DFT results

rhombohedral CdInPS (11-20) surface [R3m], 4.1 Å film by AM05 -> E_surf 0.41 J/m²
LaScNi2Sn2 [C2/m], neutral C interstitial, 24-atom cell, from the pure elements by r2SCAN -> ΔE_f 1.63 eV